{"formula": "Mo(110)-(2×1) with 0.5 ML of O in threefold hollow sites", "case": "surface Mo atom (bonded to O and 10 Mo, and to I of the adsorbate; 1.1 Å below the adsorbate-free surface's top heavy atom; one of 4 alike) beside reacted SiH2I2 (split into SiH2 (on O) and 2 × I (on Mo)), surface coverage 0.89 nm⁻²", "xc": "RPBE ΔSCF on r2SCAN+rVV10 geometries", "remark": "its lab check passed, but had no case like this; other products may be lower", "Mo 3d5/2 XPS peak position on a Fermi-referenced binding-energy scale calibrated with one measured line [eV]": 228.04, "Mo 3d5/2 core-level shift with respect to the substrate line [eV]": 0.14}